{"formula": "TiNb₃C₄", "sg": "Cmmm", "xc": "DFT-LDA", "computed bandgap [eV]": 0.00}
{"formula": "Nb₃Co₃C", "sg": "Fd3̄m", "xc": "DFT (PBEsol)", "computed bandgap [eV]": 0.00}